Simulation summary

Formula	Symmetry	Case	Method	Remark	Result
Ge (germanium)	-	Mn at a substitutional site (Mn_Ge), net spin 4 μB at charge -1 and 5 μB at charge -2	DFT (r2SCAN)	such energies were too low in their lab check	E_opt (vertical), electron photoionization to the conduction band from charge -2 0.11 eV; classical (Franck-Condon) emission energy for radiative hole capture at charge -2 0.33 eV; vertical valence-band-to-defect transition energy, initial charge -1 0.41 eV
AlN (aluminum nitride)	-	H interstitial defect (H_i), net spin 0 μB at charge +1 and 1 μB at charge 0, in a metastable form at charge +1	HISS	one charge is never the lowest (negative U); such values missed their lab check	E_opt (vertical), electron photoionization to the conduction band from charge 0 6.11 eV; classical (Franck-Condon) emission energy for radiative hole capture at charge 0 0.51 eV
beta-gallium(III) oxide	-	W at the Ga position (W_Ga), on the Ga site with 6 O neighbours at a mean 2.00 Å, net spin 2 μB at charge +1 and 3 μB at charge 0	hybrid DFT (HSE06)	such energies were too low in their lab check	E_opt (vertical), electron photoionization to the conduction band from charge 0 1.16 eV
β-silicon nitride	P6_3/m	Ti interstitial defect (Ti_i), net spin 2 μB at charge 0 and 1 μB at charge -1, in a metastable form at charge -1	HISS	one charge is never the lowest (negative U); such values missed their lab check	E_opt (vertical), electron photoionization to the conduction band from charge -1 0.86 eV; classical (Franck-Condon) emission energy for radiative hole capture at charge -1 5.76 eV
c-indium(III) oxide	-	missing In atom (V_In), on the In site with 6 O neighbours at a mean 2.19 Å, net spin 0 μB at charge -1 and 1 μB at charge -2, in a metastable form at charge -1	hybrid DFT (HSE06)	one charge is never the lowest (negative U); a lower electronic state was found; the host also self-traps holes; such energies were too low in their lab check	vertical valence-band-to-defect transition energy, initial charge -1 0.67 eV
monoclinic hafnia	P2_1/c	Cd at the Hf position (Cd_Hf), net spin 2 μB at charge +2 and 1 μB at charge +1	DD-r2SCAN	the same atoms are lower as another defect; the host also self-traps holes; such values missed their lab check	vertical valence-band-to-defect transition energy, initial charge +2 1.98 eV
4H-silicon carbide	P6_3mc	Ti at the Si position (Ti_Si), on the quasi-cubic site of Si, net spin 0 μB at charge 0 and 1 μB at charge -1	DD-r2SCAN	such values missed their lab check	E_opt (vertical), electron photoionization to the conduction band from charge -1 0.76 eV; classical (Franck-Condon) emission energy for radiative hole capture at charge -1 2.74 eV
GaN (gallium(III) nitride)	-	vacancy-Sn pair (V_N–Sn_Ga), net spin 1 μB at charge +1 and 0 μB at charge 0	hybrid DFT (HSE06)	such energies were too low in their lab check	E_opt (vertical), electron photoionization to the conduction band from charge 0 1.40 eV; classical (Franck-Condon) emission energy for radiative hole capture at charge 0 1.82 eV
alpha-aluminum oxide	-	Os at the Al position (Os_Al), net spin 1 μB at charge -2 and 0 μB at charge -3	hybrid DFT (HSE06)	one charge is never the lowest (negative U); such energies were too low in their lab check	E_opt (vertical), electron photoionization to the conduction band from charge -3 3.79 eV; classical (Franck-Condon) emission energy for radiative hole capture at charge -3 4.33 eV
InGaZnO4	P2/m	P on O's site, with its cations ordered, on the O site with 2 Ga + 2 Zn neighbours at a mean 2.03 Å, net spin 1 μB at charge 0 and 0 μB at charge -1, in a metastable form at charge -1	hybrid DFT (HSE06)	one charge is never the lowest (negative U); such energies were too low in their lab check	E_opt (vertical), electron photoionization to the conduction band from charge -1 1.49 eV; classical (Franck-Condon) emission energy for radiative hole capture at charge -1 1.53 eV
diamond cubic Si	Fd-3m	S on Si's site next to interstitial Cl, net spin 0 μB at charge +1 and 1 μB at charge 0	DFT (r2SCAN)	it has rearranged away from the named sites; such energies were too low in their lab check	E_opt (vertical), electron photoionization to the conduction band from charge 0 0.52 eV; classical (Franck-Condon) emission energy for radiative hole capture at charge 0 0.25 eV
monoclinic ZrO2	P21/c	W on Zr's site, net spin 2 μB at charge 0 and 3 μB at charge -1	hybrid DFT (HSE06)	such energies were too low in their lab check	E_opt (vertical), electron photoionization to the conduction band from charge -1 1.80 eV
alpha-quartz silicon dioxide	P3_221	Cu interstitial defect (Cu_i), net spin 0 μB at charge +1 and 1 μB at charge 0	hybrid DFT (HSE06)	one charge is never the lowest (negative U); such energies were too low in their lab check	E_opt (vertical), electron photoionization to the conduction band from charge 0 4.21 eV; classical (Franck-Condon) emission energy for radiative hole capture at charge 0 3.61 eV
HfZrO4 (HZO)	Pc	Cu at the Hf position (Cu_Hf), net spin 3 μB at charge +2 and 4 μB at charge +1, in a metastable form at charge +1	DD-r2SCAN	the same atoms are lower as another defect; one charge is never the lowest (negative U); the host also self-traps holes; such values missed their lab check	vertical valence-band-to-defect transition energy, initial charge +2 2.39 eV
GaAs (gallium(III) arsenide)	-	Hf at the Ga position (Hf_Ga), net spin 0 μB at charge +1 and 1 μB at charge 0	DD-r2SCAN	such values missed their lab check	E_opt (vertical), electron photoionization to the conduction band from charge 0 0.14 eV; classical (Franck-Condon) emission energy for radiative hole capture at charge 0 1.20 eV
CuAu-I ordered InGaAs2	-	missing In atom (V_In), net spin 2 μB at charge -1 and 1 μB at charge -2	hybrid DFT (HSE06)	such energies were too low in their lab check	E_opt (vertical), electron photoionization to the conduction band from charge -2 0.28 eV; classical (Franck-Condon) emission energy for radiative hole capture at charge -2 0.34 eV
A-type lanthana	-	missing O atom (V_O), on the O site with 4 La neighbours at a mean 2.39 Å, net spin 1 μB at charge -1 and 2 μB at charge -2, in a metastable form at charge -1	DFT (r2SCAN)	one charge is never the lowest (negative U); the spin is unsure; such energies were too low in their lab check	E_opt (vertical), electron photoionization to the conduction band from charge -2 0.99 eV
zircon-type hafnium orthosilicate	-	P at the Si position (P_Si), net spin 0 μB at charge -1 and 1 μB at charge -2	hybrid DFT (HSE06)	it has rearranged away from the named sites; one charge is never the lowest (negative U); such energies were too low in their lab check	E_opt (vertical), electron photoionization to the conduction band from charge -2 2.51 eV; classical (Franck-Condon) emission energy for radiative hole capture at charge -2 4.73 eV